DFT results

- [Ru(C2H8N2)2(OH)(H2O)]²⁺ complex in water, octahedral, doublet, ligand bound by 4 amine N; ligand, in any protonation state: ethylenediamine: B3LYP-D4/C-PCM with no outer waters length of the bond between Ru and the amine N of the ligand 2.124 Å, Ru–O(hydroxo) bond length 1.939 Å, Ru–O distance to the aqua ligand 2.126 Å